{"formula": "Nb4VGeB2", "sg": "I4/mcm, no. 140", "xc": "DFT-r2SCAN", "net magnetic moment [μB/atom]": 0.00}
{"formula": "ScInSe2", "sg": "R-3m, no. 166", "xc": "r2SCAN+rVV10", "net magnetic moment [μB/atom]": 0.00}
{"formula": "KNa4", "sg": "I4/mmm", "xc": "DFT-PBE", "net magnetic moment [μB/atom]": 0.00}
{"formula": "Ag2ScAlSe4", "sg": "I-4, no. 82", "xc": "r2SCAN+rVV10", "net magnetic moment [μB/atom]": 0.00}
{"formula": "manganese(III) oxide", "sg": "Pbcn, no. 60", "xc": "r2SCAN+rVV10", "net magnetic moment [μB/atom]": 0.00}
{"formula": "Ge3TeCl4", "sg": "C2, no. 5", "xc": "rev-vdW-DF2", "net magnetic moment [μB/atom]": 0.00}
{"formula": "Mn7Rh3", "sg": "Amm2, no. 38", "xc": "DFT-r2SCAN", "net magnetic moment [μB/atom]": 0.42}
{"formula": "AgMoF4", "sg": "I41md", "xc": "r2SCAN+U", "net magnetic moment [μB/atom]": 0.00}
{"formula": "KAs4O6Cl", "sg": "P6/mmm", "xc": "r2SCAN+rVV10", "net magnetic moment [μB/atom]": 0.00}
{"formula": "Ti2Nb3Pt3B", "sg": "P63/mcm, no. 193", "xc": "DFT-r2SCAN", "net magnetic moment [μB/atom]": 0.00}
{"formula": "SrB2C6", "sg": "P6/mmm", "xc": "DFT-r2SCAN", "net magnetic moment [μB/atom]": 0.00}
{"formula": "Na2ZnIn2S5", "sg": "P-1, no. 2", "xc": "r2SCAN+rVV10", "net magnetic moment [μB/atom]": 0.00}
{"formula": "lithium tetrahydroberyllate", "sg": "I-42d, no. 122", "xc": "DFT-PBE", "net magnetic moment [μB/atom]": 0.00}
{"formula": "Y7Ni2B4C7", "sg": "I4/mmm, no. 139", "xc": "DFT-r2SCAN", "net magnetic moment [μB/atom]": 0.00}
{"formula": "RbSbSe2", "sg": "C2/c, no. 15", "xc": "DFT-PBE", "net magnetic moment [μB/atom]": 0.00}
{"formula": "LuF3", "sg": "R-3c", "xc": "r2SCAN+U+rVV10", "net magnetic moment [μB/atom]": 0.00}
{"formula": "BaMg3Te4", "sg": "I-42m, no. 121", "xc": "DFT-r2SCAN", "net magnetic moment [μB/atom]": 0.00}
{"formula": "KLiWCl6", "sg": "Pmmm", "xc": "r2SCAN+U", "net magnetic moment [μB/atom]": 0.00}
{"formula": "AgCr2Te3I", "sg": "Ima2, no. 46", "xc": "DFT-r2SCAN", "net magnetic moment [μB/atom]": 0.86}
{"formula": "LaRhSi", "sg": "P4/nmm, no. 129", "xc": "DFT-PBE", "net magnetic moment [μB/atom]": 0.00}
{"formula": "NaAuSb", "sg": "Pnma", "xc": "PBE0", "net magnetic moment [μB/atom]": 0.00}
{"formula": "LiSrZr2F11", "sg": "C2/m", "xc": "DFT-r2SCAN", "net magnetic moment [μB/atom]": 0.00}
{"formula": "PtAuSe3", "sg": "P2/m", "xc": "r2SCAN+rVV10", "net magnetic moment [μB/atom]": 0.00}
{"formula": "MnTaWO6", "sg": "P42nm", "xc": "r2SCAN+U", "net magnetic moment [μB/atom]": 0.00}